Calculated properties

crystal & system & functional & remark & binding energy E$_b$ (positive = bound) for E$_F$ at the CBM [eV] \\
\hline
low quartz (SiO$_2$) & (B$_{Si}$–Na$_{i}$) defect complex & HSE & the host may rearrange around B_Si–Na_i(-2); some electrons of B_Si–Na_i(-2) may be the host's own; the host may rearrange around Na_i(-1) & 0.01 \\